compound; space group; case; method; result
Ag2 O2 Pd1; Immm, no. 71; -; HSE; "computed direct gap Eg^dir 2.23 eV; D_calc 8.42 g cm⁻³; energy above the convex hull of competing phases 44 meV/atom"
KNbO2; P-6m2; -; r2SCAN with spin-orbit coupling; bandgap computed using r2SCAN with SOC 1.36 eV
Ir1 P1; P2_1/c, no. 14; nonmagnetic calculation; r²SCAN; "D_calc 12.72 g cm⁻³; cohesive energy per atom 5.72 eV/atom; N(EF) 0.33 per eV per atom"
Y3Ni3C2; P-4m2; -; PBEsol, at 300 K with vibrations; mean atomic volume at T = 300 K from the PBEsol functional with lattice vibrations 16.14 A^3/atom
α-K2Te2; -; -; r2SCAN+rVV10; εs 6.2
Cu1 Ga1 Te4 Zn2; I-42m, no. 121; -; HSE; E_f -0.52 eV/atom
Bi2 Li3 S6 Y1; P-3m1, no. 164; -; r2SCAN+D4; V/N 20.8 A^3/atom
Ho1 K1 S2; P6_3/mmc, no. 194; -; r2SCAN+rVV10; D_calc 4.43 g cm⁻³